At the PBE0 level, interstitial N adjacent to a Ta substitutional on Hf in monoclinic hafnia (space group No. 14) (remark: Ta_Hf–N_i can rearrange into a lower defect; N_i can rearrange into a lower defect) shows an E_bind (positive if bound) for (Ta_Hf–Nᵢ)•••• formed from Ta_Hf• + Nᵢ••• of -0.15 eV, an E_bind (positive if bound) for (Ta_Hf–Nᵢ)••• formed from Ta_Hf• + Nᵢ•• of -0.37 eV, an E_bind (positive if bound) for (Ta_Hf–Nᵢ)•• formed from Ta_Hf• + Nᵢ• of -0.17 eV and an E_bind (positive if bound) for (Ta_Hf–Nᵢ)× formed from Ta_Hf• + Nᵢ′ of 0.55 eV.